Calculated properties

In$_{3}$B$_{2}$PAs$_{4}$ (100) surface (Imm2), 7.6 Å film / PBEsol / γ$_{surf}$: 0.43 J/m²
IrGaGe$_{2}$ (110) surface (Cmcm), 3.6 Å film / PBEsol / γ$_{surf}$: 1.04 J/m²
PtAuAg$_{2}$ (110) surface (Pmm2), 9.2 Å film / r²SCAN+D3(BJ)-ATM+SOC (remark: doubtful: it includes the strain energy of another functional's geometry) / γ$_{surf}$: 1.31 J/m²
CoNiAs (F-43m), (110) surface, 9.5 Å film / LDA (remark: doubtful: it includes the strain energy of another functional's geometry) / γ$_{surf}$: 1.69 J/m²
CaAgGa$_{4}$ (110) surface (C2/m), 10.2 Å film / PET-OMAD-S (machine-learned potential) / γ$_{surf}$: 0.72 J/m²
Sc$_{3}$Ir$_{2}$Cu (110) surface (P4/mmm), 8.9 Å film / HSE03+SOC (remark: doubtful: it includes the strain energy of another functional's geometry) / γ$_{surf}$: 1.71 J/m²
HfZrMo (100) surface (I4mm), 5.0 Å film / r²SCAN+SOC / γ$_{surf}$: 1.99 J/m²
Cu3Au-type PtNi$_{3}$ (111) surface, 6.2 Å film / PET-OMat-S (machine-learned potential) / γ$_{surf}$: 1.85 J/m²
Ba$_{2}$TiMnSe$_{6}$ (10-10) surface (P-3m1), 12.0 Å film / PBEsol (remark: not the ground state) / γ$_{surf}$: 0.27 J/m²
vanadium dioxide (110) surface (I4/m), 14.1 Å film / SevenNet-l3i5 (machine-learned potential) / γ$_{surf}$: 0.49 J/m²
TaNb$_{6}$Mo$_{2}$ (001) surface (C2/m), 9.2 Å film / PET-OMat-S (machine-learned potential) / γ$_{surf}$: 2.26 J/m²
ZnSe (R3m), (11-20) surface, 9.9 Å film / HSE06 / γ$_{surf}$: 0.33 J/m² [measured: ZnSe (F-43m): surface energy = 0.6 J/m² ((110) face, fracture energy, fracture experiments)]
SrAg$_{2}$Bi$_{2}$ (100) surface (P4/nmm), 9.5 Å film / PBEsol / γ$_{surf}$: 0.59 J/m²
LaRu$_{2}$Si$_{2}$N (100) surface (I4/mmm), 8.1 Å film / r²SCAN+SOC / γ$_{surf}$: 2.04 J/m²
ScNiAlN (101) surface (P4/nmm), 9.4 Å film / HSE06 (remark: doubtful: it includes the strain energy of another functional's geometry) / γ$_{surf}$: 1.49 J/m²
WCr (001) surface (Imma), 8.5 Å film / r²SCAN+rVV10 / γ$_{surf}$: 3.76 J/m²
VPd2Au (R3m), (11-20) surface, 4.1 Å film / PBEsol / γ$_{surf}$: 1.85 J/m²
Ti$_{2}$RhC (11-20) surface (R-3m), 4.4 Å film / SevenNet-0 (machine-learned potential) / γ$_{surf}$: 2.40 J/m²
CsNa2CuS2 (I4/mmm), (100) surface, 9.9 Å film / SevenNet-0 (machine-learned potential) / γ$_{surf}$: 0.25 J/m²
AgNbSe3 (100) (Cmcm), 3.5 Å film / HSE06 (remark: doubtful: it includes the strain energy of another functional's geometry) / γ$_{surf}$: 0.43 J/m²
Li$_{2}$Cu$_{2}$TiS$_{4}$ (001) surface (I-42m), 22.5 Å film / r²SCAN / γ$_{surf}$: 0.44 J/m²
Mg$_{4}$PtPdGe$_{2}$ (11-20) surface (P-6m2), 10.9 Å film / MS-B86bl (remark: doubtful: it includes the strain energy of another functional's geometry) / γ$_{surf}$: 0.92 J/m²
HfTaGe (001) surface (I4/mmm), 14.6 Å film / SOGGA (remark: doubtful: it includes the strain energy of another functional's geometry) / γ$_{surf}$: 1.98 J/m²
TaW$_{6}$ (10-10) surface (R-3), 10.3 Å film / PET-MAD-S 1.6 (machine-learned potential) / γ$_{surf}$: 3.59 J/m²
Sc3HfCu2 (P4mm), (110) surface, 9.0 Å film / r²SCAN (remark: doubtful) / γ$_{surf}$: 1.35 J/m²
TiW (110) surface (Cmme), 7.7 Å film / LDA (VWN) (remark: doubtful: it includes the strain energy of another functional's geometry) / γ$_{surf}$: 2.98 J/m²
Ba$_{2}$SrS$_{3}$ (001) surface (Immm), 13.2 Å film / HSE06 / γ$_{surf}$: 0.66 J/m²
Mo$_{2}$Ru$_{3}$Ni (11-20) surface (P-6m2), 6.8 Å film / HSE06 (remark: doubtful: it includes the strain energy of another functional's geometry) / γ$_{surf}$: 2.62 J/m²
LaYAuZn (P4mm), (110) surface, 5.1 Å film / SCAN+rVV10 (remark: doubtful: it includes the strain energy of another functional's geometry) / γ$_{surf}$: 1.13 J/m²
LaGa$_{3}$ (100) surface (C2/m), 10.9 Å film / LDA (remark: doubtful: it includes the strain energy of another functional's geometry) / γ$_{surf}$: 1.05 J/m²
V$_{3}$Ru (001) surface (Cmcm), 10.4 Å film / LDA (remark: doubtful: it includes the strain energy of another functional's geometry) / γ$_{surf}$: 3.23 J/m²
BaCaZn2Ge2 (P-3m1), (11-20) surface, 6.5 Å film / PBEsol / γ$_{surf}$: 0.98 J/m²